Task: estimate the revTPSS result for YPt3Si [P4mm].
Answer: D_calc 13.41 g cm⁻³ and total density of states (TDOS) at E_F 0.43 per eV per atom

Task: estimate the r²SCAN's bands fitted to HSE06's (with spin-orbit coupling) result for ordered ZnGe0.5Si0.5N2 [P21].
Answer: E_CBM − E_VBM of the bands used (HSE06+SOC) 4.13 eV

Q: What does r2SCAN meta-GGA give for YZr2N3 [Immm]?
A: The 300 K resistivity of 8-nm-wide square nanowires from r2SCAN, corrected for spin-orbit interaction where applicable is 25.5 μΩ cm, the electron Drude lifetime τ_D at T = 300 K from r2SCAN, with spin–orbit correction if any is 6.2 fs, the ρ_ph(77 K) from Ziman's formula (r2SCAN, with any SOC correction) is 1.44 μΩ cm, the plasma energy ħω_p calculated with r2SCAN, including any SOC shift is 6.69 eV, the r2SCAN phonon-limited temperature coefficient of resistivity α at 300 K with any correction for spin-orbit coupling is 0.436 % per K and the ratio of the largest to the smallest principal resistivity is 1.20.

Q: What does r²SCAN+U give for Ni3MnO6 [Cmmm]?
A: The heat of formation is -1.14 eV per atom.

Q: What does r2SCAN meta-GGA give for Mg2ZnSe2S [Cmc21]?
A: The incompressibility is 58 GPa.

Q: What does r2SCAN meta-GGA give for kesterite copper zinc germanium sulfide [I-4]?
A: The phonon thermal conductivity κ_ph in the direction where it is highest, from the Boltzmann equation with r2SCAN at 300 K is 8.24 W/mK.

Q: What does PBEsol, with HSE06's band energies give for MgBeSi2P4 [I-4]?
A: The electron weighted mobility μ_w (mobility × DOS mass^(3/2)) is 170 cm²/Vs and the electron mobility along [001] (tetragonal) or [0001] (trigonal or hexagonal) is 410 cm²/Vs.

Q: What does r2SCAN meta-GGA give for Zr4WN4 [I4/m]?
A: The incompressibility is 254 GPa.

Q: What does Meep, on r²SCAN+U with the gap of HSE06 give for BaDy2NiO5 [Immm]?
A: The WGP extinction ratio at λ = 193 nm is 13.0 dB and the wire grid polariser transmission at 193 nm is 45 %.

Task: estimate the r2SCAN meta-GGA result for the (221) surface of Mg6Pd [Cmcm].
Answer: specific surface energy 0.88 J m⁻²

Q: What does r2SCAN meta-GGA give for BiIn2O5 [C2/c]?
A: The heat of formation is -1.47 eV per atom.

Q: What does r2SCAN meta-GGA give for double perovskite Ba2YbTaO6 (remark: the magnetic order is undecided)?
A: The maximum on-site magnetic moment is 0.94 μB, the magnetization is 0.08 T and the min(E_non-FM) − E_FM is 0.0 meV per magnetic atom.

Q: What does r2SCAN meta-GGA give for YZr5N4 [C2/m]?
A: The volume per atom is 15.1 A^3/atom.

Task: estimate the r²SCAN+rVV10 result for Na2GeS3 [P-1].
Answer: heat of formation -0.98 eV per atom

Q: What does DFT (PBEsol) give for TmRu2 [P63/mmc]?
A: The logarithmic average phonon frequency ω_log is 14.3 meV, the defect-free London length λ_L is 65 nm, the ξ_0 (clean limit) is 37 nm, the Fermi-surface variation of the superconducting energy gap Δ is 61 % and the electron–phonon coupling constant times mean square phonon energy is 214 meV².

Task: estimate the DFT (PBEsol) result for quaternary Heusler TiFeCoAl (temperature: 300).
Answer: relative contribution of four-phonon processes to the scattering of heat-carrying modes at 300 K, from the Boltzmann transport equation with the PBEsol functional 6.0 % and phonon mean free path at 50% cumulative lattice thermal conductivity at 300 K (BTE, PBEsol) 46.6 nm